Computed values

Calculations on MnFeCo3Ni3 [P4mm] with GGA-PBE yield a mean atomic volume of 11.3 Å3/atom.
Calculations on TaSi₃C₂Ge₂ [Cmm2] with PET-MAD-S 1.6 (machine-learned potential) yield a softest optical mode frequency at q = 0 (negative if unstable) of -69.00 1/cm.
Calculations on monoclinic ZrO₂ [P2₁/c] ((001)-plane biaxial strain: +2%, cell clamped out of plane) with PET-OMat-S (machine-learned potential) yield a total energy per atom referenced to zero strain of 13.69 meV atom⁻¹ and an average of the two in-plane principal stresses (tension taken as positive) of 8.557 GPa.
Calculations on Al₅InAs₆ [P3m1] (shear strain of +1.2% between the [11̄00] and [112̄0] directions) with MS2 yield a directionally averaged hole effective mass (harmonic mean) of 0.299 m0.
Calculations on ReWS₄ [P6̄m2] (under an applied pressure of 6 GPa) with rev-vdW-DF2 yield a net magnetization of 0.00 μB/atom.
Calculations on wurtzite ZnSe [P63mc] (+2% biaxial strain in the (0001) plane) with Stillinger-Weber (force field) yield a total energy per atom referenced to zero strain of 6.550 meV atom⁻¹ and an average of the two in-plane principal stresses (tension taken as positive) of 2.375 GPa.
Calculations on CoTe [P6₃/mmc] with LAK yield a density of states N(E) averaged over approximately E_F ± 0.2 eV of 0.608 states/eV per atom and an average electron speed at the Fermi level of 3.464 10⁵ m/s.
Calculations on TlSe-type InTlS₂ with GGA-PBEsol (remark: without LO-TO splitting) yield a highest Γ-point phonon frequency of 330 1/cm.
With LAK, we obtain for SnCdPAs [R3m] a density of states N(E) averaged over approximately E_F ± 0.2 eV of 0.158 states/eV per atom and an average electron speed at the Fermi level of 3.303 10⁵ m/s.
Calculations on CoIr2Si6 [P-3m1] with GGA-PBEsol yield a mean atomic volume of 14.3 Å3/atom.
With GGA-PBEsol, we obtain for HfAl₂SrO₆ [Imm2] (+1.6% isotropic strain within the (001) plane) a computed min. direct gap of 4.024 eV.
With vdW-DF2, we obtain for Co₆TiMgC₂ [P4/mmm] (+2% axial strain along [100] at fixed cross-section) (remark: doubtful: the average over energy may be far from the value at the Fermi level itself, and can even change the other way) a density of states N(E) averaged over approximately E_F ± 0.2 eV of 0.450 states/eV per atom.
With LDA, we obtain for Al₂Ga₃InN₆ [P3m1] (+2% isotropic strain within the (112̄0) plane) a computed min. direct gap of 0.893 eV.
With HSE06, we obtain for YAlO3 [R32] a computed energy band gap of 5.94 eV.
With SCAN, we obtain for Al₃In₅N₈ [C2/m] a m_e* of 0.17 m0.
Calculations on SnTlKF₆ [P3m1] with AM05 yield a m_e* of 1.27 m0.